Relaxed structures from a DFT study of the gas-phase protolysis TaH3Cp2 + N2H4 → TaH3(NH2NH)Cp + CpH

They can include metastable forms and fragments. Learned potentials proposed many of the starting structures.

A free molecule (5 C, 11 H, 2 N and 1 Ta atoms, singlet), relaxed in ωB97X-D3(BJ):
19
pbc="F F F"
Ta -0.277 -0.09 0.423
C 1.59 0.275 -1.032
H 2.454 0.813 -0.641
C 0.453 0.858 -1.652
H 0.289 1.922 -1.82
C -0.454 -0.186 -1.978
H -1.42 -0.068 -2.465
C 0.123 -1.415 -1.555
H -0.328 -2.4 -1.654
C 1.388 -1.13 -0.973
H 2.078 -1.86 -0.556
H -1.212 -1.557 0.761
H -2 0.063 0.015
H 0.6 -1.264 1.43
N -0.094 1.513 1.589
H 0.157 2.414 1.966
N -0.938 0.706 2.388
H -1.883 1.049 2.51
H -0.526 0.356 3.243

The products' complex (10 C, 17 H, 2 N and 1 Ta atoms, singlet), relaxed in ωB97X-D3(BJ):
30
pbc="F F F"
Ta 1.011 -1.227 0.304
C -2.128 1.494 -0.589
H -2.956 1.534 -1.321
C -1.456 2.829 -0.429
H -0.979 3.378 -1.244
C -1.555 3.227 0.858
H -1.171 4.161 1.277
C -2.288 2.201 1.625
H -2.521 2.27 2.69
C -2.624 1.188 0.796
H -3.166 0.278 1.06
C 2.518 -1.046 -1.551
H 3.275 -0.262 -1.522
C 1.201 -0.915 -2.067
H 0.775 -0.017 -2.513
C 0.528 -2.151 -1.871
H -0.495 -2.379 -2.161
C 1.431 -3.045 -1.233
H 1.213 -4.069 -0.935
C 2.663 -2.362 -1.038
H 3.556 -2.775 -0.575
H 0.501 -2.624 1.275
H 2.272 -1.803 1.42
H -0.738 -1.539 0.221
N 0.425 0.09 1.983
H -0.557 0.269 2.16
H 1.009 0.208 2.801
N 0.924 0.693 0.802
H 0.763 1.685 0.715
H -1.432 0.711 -0.939
